LDA on r²SCAN+rVV10 geometries gives a freestanding (001)-oriented monoclinic ZrO2 (P21/c) thin film with a thickness of 3 cation layers (nothing adsorbed on either face) (remark: not checked against measurements; it may have no barrier to the lower form; only metastable) a surface energy γ (mean of both faces) of 2.0 J m-2, an energy above the bulk monoclinic (P21/c) polymorph of 1107.8 meV per cation and an absolute vacuum-level difference between the two surfaces of 0.23 eV.

PBEsol + Boltzmann transport with a constant mean free path predicts that CaAuSn (Imm2) (r2SCAN-relaxed structure, a < b < c) (remark: the same calculation in r2SCAN missed its lab check; a component's sign depends on the scattering that is assumed; so anisotropic that a polycrystal's value can lie far from the mean) has an ordinary Hall coefficient R0 at 295 K in a weak field parallel to a (negative for electron-like carriers) of -4.85 ×10⁻¹⁰ m³/C, a 295 K ordinary Hall coeff. (low field, B along b, − for electrons, + for holes) of 14.3 ×10⁻¹⁰ m³/C, a low-field ordinary RH (295 K, H ∥ c) of -6.63 ×10⁻¹⁰ m³/C and an orientation-averaged normal Hall coefficient at 295 K (low field, negative for n-type conduction) of 0.958 ×10⁻¹⁰ m³/C.

r²SCAN+rVV10 predicts that a rearranged form of amorphous InGaZnO4 with OH, after replacing 3.4 OH per nm² by Br (1.16 nm² cell) (remark: a rebuilt layer, which a real surface needn't reach; one patch of a glass that a learned potential made) has a mean Bader charge of added Br bonded to 1 Ga of -0.54 e and a mean Br-Ga bond length for added bromine bonded to 1 Ga of 2.288 angstrom.

ωB97M-V//ωB97X-D3(BJ) gives gaseous ScCl2Br (name: bromodichloroscandium) (remark: not checked against measurements) a vertical ionisation energy (VIE) of 11.02 eV, an adiabatic IE of 10.45 eV, a VEA of 1.70 eV, an adiabatic electron affinity (EA_a) of 2.00 eV and a VDE of the anion of 2.26 eV.

scalar-relativistic MP2 gives the molybdenum–lanthanum neutral-atom pair in isolation (energies in the center-of-mass system, classical scattering by the repulsive branch of the lowest state identified) (remark: not checked against measurements; less sure, as one determinant describes the pair poorly; far from CCSD(T), as second order isn't enough) a transport cross section at 300 eV of 3.46 Å², a transport cross section at 1000 eV of 1.95 Å² and a transport cross section at 3000 eV of 1.06 Å².

HSE06 on r²SCAN+rVV10 geometries gives Ce-doped polar orthorhombic Hf0.5Zr0.5O2 (Pca2₁) with Ce on 6.25% of cation sites ((111) thin film, in-plane biaxial strain +3%, one Hf15Zr15Ce2O64 quasirandom supercell, homogeneous ferroelectric switching along the Pbcm path in which O²⁻ penetrates the cation planes) (remark: not checked against measurements) an energy barrier to polarisation reversal, ΔEb of 200.1 meV per formula unit.

RPBE ΔSCF on r²SCAN+rVV10 geometries gives a C atom (in C2H5; bonded to 2 H and C, and to Si of the surface) of reacted AlEt3 (split into C4H10Al (on Ni) and C2H5 (on Si)) on NiSi(010) (clean surface, Pnma indexing, b = shortest axis) (surface concentration Γ = 0.89 nm⁻²) (remark: not checked against measurements; the thin slab distorts; the surface is metastable, as it has a lower form; other products may be lower) a core-level C 1s binding-energy shift (relative to C bonded to 2 H, C and Al in gaseous AlEt3, after adding the adsorbate-free surface's work function) of -0.95 eV.

rev-vdW-DF2 gives Ti(C2H5)F3* + H* → TiF3* + C2H6* on Al-terminated Al3Ti(110) a transition-state Ti–C bond length for the bond being broken of 2.28 angstrom, a length of the forming C-H bond in the transition state of 1.53 angstrom, a rigid-slab imaginary frequency at the first-order saddle point, given as a positive number of 852 cm⁻¹, a net QTAIM charge on the adsorbate in the transition state of -1.76 e and a zero-point vibrational energy correction to the forward reaction barrier of -0.02 eV.